compound & symmetry & case & method & isotropic ¹⁷O HFCC [MHz] & electron–nuclear dipolar coupling constant T for ¹⁷O (A∥ = A$_{iso}$ + 2T) [MHz] & ¹⁷O NQCC [MHz] & quadrupole asymmetry parameter & site spin magnetisation (Voronoi-cell integration) [electrons] & s contribution to the site's PAW-sphere spin magnetisation [electrons] \\
\hline
alpha-Al2O3 & R-3c & Ca on Al's site next to Ga on Al's site, charge 0, spin 1/2, about C1 symmetry, nucleus: O with 4 Al at 1.86 to 1.99 Å, 2.56 Å from the atom with the most spin & HSE06 & -5.36 & -6.80 & 2.01 & 0.58 & 0.036 & 0.001 \\